Rb2PuO2Br4 in C2/m / MACE-MPA-0 (machine-learned potential) / formation energy per atom: -2.1 eV per atom
rhombohedral Cd$_3$HgZnS$_5$ in R3m / HSE06 / volume: 24 A^3/atom
GeBiTe3 in P-31m, Sn substituting for Bi, 1 in 6 / rVV10 / substitution energy E$_{sub}$: 0.0 eV
cubic zirconium pyrovanadate in Pa$\bar{3}$, $\mathrm{Fe_{Zr}}$ center, 1 in every 4 substituted / PBEsol (remark: doubtful) / substitution energy E$_{sub}$: 7.9 eV